amorphous InGaZnO4, Zn atom (bonded to 3 O; to 4 O without the defect; 2.10 Å from the defect) at an O vacancy (charge 0; the missing O was bonded to 2 Ga and 1 Zn; nearest metals In at 2.1 Å, Zn at 2.1 Å, Ga at 2.2 Å, Ga at 2.9 Å and In at 3.2 Å) by r²SCAN (remark: such values missed their lab check; a learned potential made the glass) -> C_Q (e²qQ/h) of ⁶⁷Zn 13.2 MHz, EFG asymmetry parameter η 0.71